Simulation summary

When orthorhombic Co$_{2}$GaY$_{2}$ (Immm) is calculated with PBEsol (remark: without LO-TO splitting), the highest zone-center phonon frequency is 205 cm-1.